Calculated properties

According to r²SCAN+rVV10, a shorted capacitor of polar (Pca21) Hf0.5Zr0.5O2 (001) between W(110) electrodes (8 cation planes thick, ordered alloy, bcc W strained to fit the film, abrupt single-domain model, polarization counted from cubic fluorite, polarized from bottom to top, with one added H atom between cation planes 5 and 6 from the bottom, one per 79 Å², neutral cell) (remark: not checked against measurements) has a formation energy of the inserted hydrogen atom relative to H2 at 0 K, uncorrected of 0.98 eV, a number of electrons accepted from the defect by the atoms of the bottom electrode itself, from Bader charge analysis of 0.10, an excess Bader electron count due to the defect, summed over the top electrode's own atoms of 0.12 and a Bader charge of the added H of 0.59 e. At the LDA on r²SCAN+rVV10 geometries level, a short-circuited metal-insulator-metal stack (metal: Pt(111), insulator: wurtzite Al0.67Sc0.33N(0001)) (8 cation planes thick, ordered alloy with zigzag chains of the rarer cation, fcc Pt strained to fit the film, abrupt single-domain model, polarized from bottom to top, with one added H atom in the layer of cation plane 3 from the bottom, one per 55 Å², neutral cell) (remark: not checked against measurements) shows a formation energy of the inserted hydrogen atom relative to H2 at 0 K, uncorrected of 0.23 eV. At the spin-polarized r²SCAN+rVV10 on geometries relaxed without spin level, a zero-bias junction of FE Hf0.5Zr0.5O2(001) (Pca2_1) with Ti-terminated TiN(111) on both sides (8 cation planes thick, ordered alloy, rock-salt TiN strained to fit the film, abrupt single-domain model, polarization counted from cubic fluorite, polarized from bottom to top, with one added H atom between cation planes 4 and 5 from the bottom, one per 79 Å², neutral cell) (remark: not checked against measurements; the film became distorted at an interface) shows a formation energy of the inserted hydrogen atom relative to H2 at 0 K, uncorrected of 2.09 eV.